Simulation summary

binary-encounter-Bethe (BEB) theory on Hartree-Fock orbitals with an ωB97M-V threshold predicts that gaseous [MgBr2]2 (name: magnesium dibromide dimer) (remark: not checked against measurements) has a peak total electron-impact ionization cross section of 20.2 Å² and an electron energy at the peak of the ionization cross section of 59 eV. LDA predicts that polar orthorhombic (Pca21) Hf<sub>0.5</sub>Zr<sub>0.5</sub>O<sub>2</sub> with Sr on 3.12% of the cation sites and compensating vacancies on 1.56% of the O sites ((001) film at -1% biaxial strain, one quasi-random Zr16Hf15SrO63 cell) (remark: not checked against measurements) has a mean static permittivity (at fixed strain) of 22.3, a static permittivity normal to the film (at fixed strain) of 24.0, a mean optical permittivity of 5.28, a static permittivity along the long axis a (at fixed strain) of 19.6, a static permittivity along b (at fixed strain) of 23.4 and a static permittivity along the polar axis c (at fixed strain) of 24.0. rev-vdW-DF2 predicts that Rh(cyclo[CH2CH2CHCHCH2CHCHCH]) adsorbed on Rh(111) precovered with 4.0 N per nm² (1.01 nm² cell) has a shortest bond from adsorbate Rh to surface Rh of 2.73 Å, a longest Rh-C bond length within the adsorbate of 2.33 Å and a longest C-C bond length within the adsorbate of 1.53 Å. r2SCAN + a Boltzmann size-effect model predicts that MgCu<sub>4</sub>In (F-43m) ((001) top surface, current in that plane and perpendicular to [110], single crystal with fully diffuse surfaces) (remark: not checked against measurements; its bulk resistivity comes from a calculation that missed its lab check) has a square-wire resistivity at 295 K (5 nm wide) of 22.8 μΩ cm, a square-wire resistivity at 295 K (10 nm wide) of 16.0 μΩ cm and a square-wire resistivity at 295 K (20 nm wide) of 12.5 μΩ cm. CCSD(T)//ωB97X-D3(BJ) gives the RuO<sub>2</sub>Br⁺ + Br + 2e⁻ channel in electron ionization of gaseous RuO<sub>2</sub>Br<sub>2</sub> (remark: not checked against measurements; some of this molecule's thresholds have a large triples correction; a ground state's spin is unsure) a thermochemical threshold energy at 0 K of 12.15 eV. r2SCAN+rVV10//rev-vdW-DF2 gives AlH2(iPr-amd) adsorbed on Al-terminated θ-CuAl2(001) (iPr-amd: N,N'-diisopropylacetamidinate) (remark: the same calculation in rev-vdW-DF2 missed its lab check) an adsorption energy (negative if bound) of -2.21 eV and a formation energy (against Al(s), CH4(g), NH3(g) and H2(g)) of 4.96 eV. transition-state theory on rev-vdW-DF2//r2SCAN+rVV10 gives the reaction Ta(NtBu)(NMe2)3 → C10H26N4Ta* + H* (by C-H scission; Ta(NtBu)(NMe2)3 = (tert-butylimido)tris(dimethylamido)tantalum) at a full inhibitor layer of (dimethylamino)trimethylsilane (bound by SiMe3(NMe2) → SiC5H14N* + ½ H2; 1.9 per nm²) on clean (0001) facet of Ru (1.57 nm² cell, gas at 10 Pa) (remark: not checked against measurements; an unconfirmed saddle; assumes that the H is carried off; the inhibitors move aside, over an unknown barrier; with estimated vibrations) a log10 of the net rate per site in s⁻¹, ignoring competing reactions (150 °C) of -16.0, a log10 of the net rate per site in s⁻¹, ignoring competing reactions (250 °C) of -14.3 and a log10 of the net rate per site in s⁻¹, ignoring competing reactions (350 °C) of -13.2. HSE06 on r2SCAN+rVV10 geometries predicts that (Ca, Si)-codoped w-GaN with Ca on 12.5% and Si on 12.5% of cation sites (stress-free, one quasi-random Ga36Ca6Si6N48 cell, lowest unconstrained path found for polarization reversal in 48 formula units) (remark: not checked against measurements) has a switching barrier of 83.1 meV per formula unit. r2SCAN+rVV10 gives pseudomorphic Pt/Pd(111) a biaxial misfit strain (positive if stretched) (against its own fcc (111)) of -0.9 %. harmonic transition-state theory on optB88-vdW//rev-vdW-DF2 predicts that the dissociation of adsorbed COH into adsorbed CO and H on the Al/Ir-terminated IrAl(110) surface (remark: the same calculation in rev-vdW-DF2 missed its lab check on barriers; the saddle is mainly another motion than the bond's breaking) has a log10 of the forward rate constant in s⁻¹ (200 °C) of 5.1, a log10 of the forward rate constant in s⁻¹ (300 °C) of 6.6, a log10 of the forward rate constant in s⁻¹ (400 °C) of 7.6 and a log10 of the backward rate constant in s⁻¹ (300 °C, per site at unit coverages) of -9.2. r2SCAN+rVV10//rev-vdW-DF2 gives the reaction Cu(cod)* → Cu* + cod* on Cu(111) (cod: 1,5-cyclooctadiene) (remark: the same calculation in rev-vdW-DF2 missed its lab check) an activation barrier from the adsorbed reactant of 1.04 eV. RPBE + defect scattering theory gives ruthenium incorporated on the aluminum sublattice in Ni<sub>2</sub>Al<sub>3</sub> (P-3m1) (the 2d Al site) (remark: not checked against measurements) a residual resistivity in the dilute limit (averaged over directions) of 55.0 μΩ cm per at.%. harmonic transition-state theory on rev-vdW-DF2 gives WBr<sub>2</sub>* + H* → WBr* + HBr* on W(110) (remark: this method missed its lab check on barriers; probably too high; only an estimate, as no saddle converged) a log10 of the forward rate constant in s⁻¹ (200 °C, per site at unit coverages) of -17.8, a log10 of the forward rate constant in s⁻¹ (300 °C, per site at unit coverages) of -12.0, a log10 of the forward rate constant in s⁻¹ (400 °C, per site at unit coverages) of -7.9 and a log10 of the backward rate constant in s⁻¹ (300 °C, per site at unit coverages) of 8.8. RPBE gives Sc-site Cl at the commensurate Al<sub>3</sub>Sc(111)/TaN(0001) heterointerface, with TaN in the WC structure type and N-terminated (one solute atom per 0.87 nm², matched at 1:4 surface cells, rotated by 0°, TaN strained by -1.6% and -1.6%) (remark: the same calculation in r2SCAN missed its lab check; an idealized interface, with no sites tried inside the TaN; the conductor would break within itself first; the fracture surfaces are metastable) a Rice-Wang change in the work of separation per solute atom (negative if embrittling) (solute on the Al3Sc fracture surface) of -1.93 eV. r2SCAN+rVV10 predicts that TiO<sub>2</sub> in the rutile structure with Ge occupying 1 of the Ti sites in 8 formula units ((001) film at +2% biaxial strain, space group P-1) (remark: not checked against measurements) has a mean bond length of Ti of 1.956 Å, a shortest bond of Ti of 1.862 Å, an effective coordination number of Ti of 5.8, a largest displacement of Ti from its ideal site of 0.14 Å, a mean bond length of Ge of 1.913 Å and a shortest bond of Ge of 1.882 Å. r2SCAN-D4//ωB97X-D3(BJ) gives gas-phase negative ion formation via e⁻ + FeF(CO)<sub>2</sub> → Fe(CO)<sub>2</sub> + F⁻ (remark: not checked against measurements; the double hybrid and the other functionals disagree; a ground state's spin is unsure) a thermochemical threshold energy at 0 K of 1.97 eV. a collision-limit estimate on ωB97M-V//PBE0-D3(BJ) predicts that the gas-phase reaction [Ca(OtBu)2]2 → 2 Ca(OtBu)2 (remark: not checked against measurements) has a log10 of an upper bound on the high-pressure rate constant in s⁻¹ (200 °C) of -6.8, a log10 of an upper bound on the high-pressure rate constant in s⁻¹ (300 °C) of -1.7 and a log10 of an upper bound on the high-pressure rate constant in s⁻¹ (400 °C) of 1.8. PBEsol on r2SCAN+rVV10 geometries gives oxygen-deficient Mg-doped rutile TiO<sub>2</sub> (1 Ti-site Mg and 1 O vacancy in 8 f.u.) (lowest arrangement found, (101) film clamped to the lattice of RuO2, space group P1, the ideal rutile cell's axes) (remark: not checked against measurements; for one orientation of the dopants) a mean Born effective charge of O along a of -2.82 e, a mean Born effective charge of O along b of -2.72 e and a mean Born effective charge of O along c of -3.15 e. B2GP-PLYP-D3(BJ)//ωB97X-D3(BJ) gives the gas-phase dissociative electron attachment e⁻ + Ta(NtBu)(NEtMe) → Ta(NtBu) + NEtMe⁻ (remark: not checked against measurements) a thermochemical threshold energy at 0 K of 3.29 eV. HSE06 (partly with r2SCAN force constants) + T-matrix and Boltzmann transport predicts that hafnium incorporated on the aluminum sublattice in zinc-blende AlAs (charge +1, no free-carrier scattering) (remark: the same calculation in r2SCAN missed its lab check on dopants that give free carriers; the defect's scattering is probably a little low) has a threshold defect concentration (lowering the lattice thermal conductivity at 300 K by 10%) of 1.4e+18 cm⁻³ and a threshold defect concentration (lowering the lattice thermal conductivity at 300 K by 50%) of 2.4e+19 cm⁻³. RPBE predicts that Ti substitution for Al at the coincidence-lattice interface between Al<sub>3</sub>Sc(111) and O-terminated α-quartz SiO<sub>2</sub>(0001) (one solute atom per 0.87 nm², matched at 3:4 surface cells, rotated by 30°, SiO2 strained by 1.7% and 1.7%) (remark: the same calculation in r2SCAN missed its lab check; an idealized interface, with no sites tried inside the SiO2; the partner has distorted; a lower structure may exist; the conductor would break within itself first; the fracture surfaces are metastable; the bare oxygen-rich face may have a lower form) has a Rice-Wang change in the work of separation per solute atom (negative if embrittling) (solute on the Al3Sc fracture surface) of 0.29 eV. HSE06 predicts that interstitial H next to interstitial H in monoclinic ZrO2 (P21/c) (charge +1, spin 1/2, about C1 symmetry, nucleus: Zr with 7 O at 2.13 to 2.25 Å and 1 H at 2.39 Å, with the most spin) (remark: this charge is never the stable one) has a net spin on the atom (in its Voronoi cell) of 0.355 electrons, a net s spin on the atom (in its PAW sphere) of 0.030 electrons, a net d spin on the atom (in its PAW sphere) of 0.266 electrons and a net f spin on the atom (in its PAW sphere) of 0.001 electrons. HSE06+rVV10 on r2SCAN+rVV10 geometries predicts that a single Mg adatom on suspended graphene containing a H-passivated divacancy, one H on each of its 4 edge atoms (remark: not checked against measurements) has a barrier to pass through the sheet from where it lands of 1.72 eV. rev-vdW-DF2 gives the band of the Al-N stretch of NH2 bonded to Al and Hf (one mode per cell) at the reacting site after the step N-H* + HfCl4 → N-HfCl3* + HCl on AlN(10-10) surface with each top-layer Al capped by one NH<sub>2</sub> and each top-layer N by one H (0.9 nm² cell) (remark: not checked against measurements; the product may have lower forms; less sure, as it couples to atoms that were held) an infrared intensity (per cell, field normal to the surface) of 4.9 km/mol.